At the HSE06 level, B on the N site neighboring a Mg-for-B substitution in h-BN [P6_3/mmc, hexagonal] (at the measured lattice, charge +2, spin 1/2, about Cs symmetry, nucleus: B with 3 N at 1.43 to 1.54 Å, 2.45 Å from the atom with the most spin) (remark: in a test radical the isotropic part was over 25% off the all-electron value) shows a ¹¹B isotropic HFCC of 8.27 MHz and a ¹¹B anisotropic hyperfine constant b (A∥ = a + 2b) of -1.19 MHz.